Calculations on LaAgCdP2 [P3m1] with DFT (r2SCAN) yield a formation energy of -0.84 eV/atom.
Calculations on LaMg5Ni2 [Immm] with DFT (r2SCAN) yield a volume of 20.7 Å³/atom.
Calculations on CuZn2GaTe4 [I-42m] with HSE06 with spin-orbit coupling yield a valley splitting of the valence edge in HSE06 of 0.000 meV and an excess of the least direct gap over the band gap with spin-orbit coupling in HSE06 of 0.04 eV.
With r2SCAN+rVV10, we obtain for CaCuIn3 [Pmma] a mean surface energy of the equilibrium shape of 0.917 J/m², a share of the equilibrium shape on its main form of face of 34 %, a flatness of the equilibrium shape of 1.05, an elongation of the equilibrium shape of 1.01, a sphericity of the equilibrium shape of 0.95 and a formation energy of a 5 nm particle of -0.201 eV per atom.